Computed values

ordered GaSe$_{0.75}$S$_{0.25}$ (Pm) by DFT (LDA) (remark: doubtful: it includes the strain energy of another functional's geometry) -> energy measured from that of the Cm ordering with an unlike-pair fraction of 39% 0.300 meV per atom
Ta$_{2}$IrGe$_{2}$ (P4/mbm) by vdW-DF-cx -> density of states within about 0.2 eV of the Fermi energy 0.799 states/eV per atom
Ba2RuHgN (P4/mmm) by DFT (LDA) (remark: doubtful: it includes the strain energy of another functional's geometry) -> E$_{f}$ -0.53 eV atom⁻¹
TaHg$_{5}$ (P4/mmm) by PBEsol+SOC -> calculated band gap 0.00 eV